DFT results

Task: estimate the r²SCAN+rVV10 result for the reaction O-H* + Ru(EtCp)2 → O-Ru(EtCp)* + EtCpH (Ru(EtCp)2 = bis(ethylcyclopentadienyl)ruthenium) at a full inhibitor layer of bis(dimethylamino)dimethylsilane (bound by SiMe2(NMe2)2 + H* → SiC4H12N* + C2H7N; 2.1 per nm²) on amorphous SiO2 with 4.1 OH/nm² (1.45 nm² cell) (remark: one patch of a glass that a learned potential made; the slab has a lower form).
Answer: d(H–C) of the reacting pair at the TS 1.34 angstrom, d(Ru–O) of the reacting pair at the TS 2.24 angstrom, d(O–H) of the reacting pair at the TS 1.34 angstrom, shortest reacting Ru–C bond distance in the transition-state structure, of 5 2.17 angstrom and largest of 5 reacting Ru–C interatomic distances at the saddle point 3.16 angstrom